Computed values

Compound  Symmetry  System  Theory  Remark  Formation energy [eV]
SnGe10Si  Pm  neutral Ge vacancy (site 10 of 10), 24-atom cell, from the pure elements  PBEsol+D3(BJ)  doubtful: it includes the strain energy of another functional's geometry  1.57
GeSi$_{5}$N$_{8}$  Pm  neutral fluorine interstitial defect (F$_{i}$), relative to the pure elements, supercell of 28 atoms  DFT (PBE)  doubtful: the run may have ended in a false, metastable or unconverged electronic or spin state  -0.14